Simulation summary

r²SCAN predicts that monoclinic Sc3MoN4 (C2) has an energy of the lowest non-altermagnetic order relative to the lowest altermagnetic order of -18.2 meV per magnetic atom.
r²SCAN predicts that monoclinic Sr3Y2Si3 (Pc) (remark: the magnetic order is undecided) has a net spin moment of 0.08 μB per atom.
r²SCAN gives orthorhombic MoCo3Ni3 (Imm2) a max. atomic moment of 2.08 Bohr magnetons, a μ_0M_s of 1.03 T, a Fermi-level spin polarization magnitude of 45 % and a FM stabilisation energy against the most favourable competing order of 6 meV per magnetic atom.
r²SCAN predicts that rhombohedral RbTiTe2 (R-3m) has an average volume per atom of 32.2 Å^3/atom.
r²SCAN gives the (1 0 0) face of perovskite CaNbO3 a surface formation energy of 1.38 J m⁻².
r²SCAN gives triclinic Co3WN5 (P-1) (remark: the magnetic order is undecided) a max. atomic moment of 1.16 Bohr magnetons, a μ_0M_s of 0.00 T and a Fermi-level spin polarization magnitude of 0.00 %.
r²SCAN gives triclinic Ba2HfNbTe6 (P-1) an average volume per atom of 35.0 Å^3/atom.
r²SCAN predicts that NaBe3AlC2H2 (P63mc) has an average volume per atom of 9.2 Å^3/atom.
HSE06 fit to orders predicts that YTi15O24 (R-3) (transition: Curie) has a Curie-Weiss temperature from HSE06 energy mapping of 22 K.
r²SCAN gives CoMo6Se8 Chevrel phase a max. atomic moment of 2.28 Bohr magnetons, a μ_0M_s of 0.00 T, a Fermi-level spin polarization magnitude of 0.00 % and a FM stabilisation energy against the most favourable competing order of -14 meV per magnetic atom.
r²SCAN gives orthorhombic ScGaSiO5 (Pnnm) an average volume per atom of 12.5 Å^3/atom.
r²SCAN+rVV10 predicts that monoclinic TiSe3 (P2_1/m) has an average volume per atom of 21.8 Å^3/atom.